DFT results

Task: estimate the HSE06 result for tetragonal scheelite bismuth vanadate (I4₁/a) (biaxial ε∥ = -1%, (001) plane).
Answer: calculated smallest direct gap 3.353 eV

Task: estimate the DD-r²SCANH result for ScGa2AlO6 (C2/m).
Answer: calculated smallest direct gap 4.509 eV

Q: What does DD-r²SCANH give for MgZn₃Se₃Te (P3m1) (biaxial ε∥ = +1%, (112̄0) plane)?
A: The calculated smallest direct gap is 1.849 eV.

Task: estimate the PBEsol result for Sr₂ScNbO₆ (Fm3̄m).
Answer: calculated smallest direct gap 2.772 eV

Task: estimate the rVV10 result for HSbS₂ (C2/m) (+2.4% biaxial strain in (010), no Poisson relaxation).
Answer: calculated smallest direct gap 1.479 eV

Q: What does optB86b-vdW give for MgPb2Ge2S5 (R3m) (on the lattice of MgPb2Sn2S5)?
A: The calculated smallest direct gap is 0.973 eV.

Task: estimate the PBEsol result for Ag₂CuPS₄ (I4̄).
Answer: calculated smallest direct gap 1.155 eV

Q: What does rVV10 give for CsLaTe₂ (R3m) (uniaxially strained by +2.4% along [112̄0])?
A: The calculated smallest direct gap is 2.000 eV.

Task: estimate the HSE06 result for MoN2 (P63/mmc) (+2.4% uniaxial strain along [1-100]).
Answer: calculated smallest direct gap 1.489 eV

Q: What does r²SCAN+D3(BJ) give for MgSnO2 (I4mm)?
A: The calculated smallest direct gap is 2.592 eV.

Q: What does HSE06 give for BeZn4S4Se (Imm2)?
A: The calculated smallest direct gap is 3.348 eV.

Task: estimate the r²SCAN+D3(BJ) result for Sr₃Ca₃GeO₈ (C2/m) (biaxial ε∥ = -3%, (001) plane).
Answer: calculated smallest direct gap 2.614 eV